Calculations on HgZnSn2Sb4 (Aem2, No. 39) with vdW-DF-cx (remark: doubtful: it includes the strain energy of another functional's geometry) yield an energy difference ΔE with respect to the I-4 ordered configuration of 15.74 meV per atom.

Calculations on BeAg2GeSe4 (Aem2, No. 39) with PBEsol+D3(BJ) (remark: doubtful: it includes the strain energy of another functional's geometry) yield an energy difference ΔE with respect to the I-4 ordered configuration of 72.97 meV per atom.

Calculations on Li2ZnGeS4 (Fmm2) with GGA-PBEsol yield an energy difference ΔE with respect to the I-4 ordered configuration of 18.14 meV per atom.

Calculations on Ga2Sn4BiAs (Aem2, No. 39) with LDA (remark: doubtful: it includes the strain energy of another functional's geometry) yield an energy difference ΔE with respect to the I-4 ordered configuration of 8.873 meV per atom.

Calculations on MgBeSnPbP4 (Ama2, No. 40) with GGA-PBEsol yield an energy difference ΔE with respect to the I-4 ordered configuration of 24.99 meV per atom.

Calculations on LiCuAlGaSe4 (Aem2, No. 39) with PBEsol+D3(BJ) (remark: doubtful: it includes the strain energy of another functional's geometry) yield an energy difference ΔE with respect to the I-4 ordered configuration of -0.491 meV per atom.

With LDA, we obtain for Ag2CuAsSe4 (Ama2, No. 40) (remark: doubtful: it includes the strain energy of another functional's geometry) an energy difference ΔE with respect to the I-4 ordered configuration of 46.68 meV per atom.

With r²SCAN, we obtain for Li2TlGaSe4 (Ama2, No. 40) (remark: doubtful: it includes the strain energy of another functional's geometry) an energy difference ΔE with respect to the I-4 ordered configuration of 33.25 meV per atom.